Within r2SCAN and r2SCAN+rVV10, Ba2MgAs2 (Cmc21) is found to have an ε(0) of 15.
Within r2SCAN+U, Rb2CoO3 (Cmce) is found to have an average on-site force constant of Rb of 41 N/m, an average on-site force constant of Co of 444 N/m and an average on-site force constant of O of 168 N/m.
MnFe(PO4)2 (Pmc21) was studied in r2SCAN+U and HSE06, where its maximum thickness-shear electromechanical coupling coefficient k² equals 2.2 %, its maximum e31,f of a clamped film equals 0.29 C/m² and its maximum energy harvesting figure of merit equals 0.83 GPa.
P-type carriers in Sr2CuInO3S (P4/nmm) was studied in HSE06 + spin-orbit coupling, where its highest power factor normalised by the relaxation time at 300 K equals 9.5 ×10¹⁰ W/(m K² s), its highest power factor normalised by the relaxation time at 600 K equals 18 ×10¹⁰ W/(m K² s) and its highest power factor normalised by the relaxation time at 900 K equals 25 ×10¹⁰ W/(m K² s).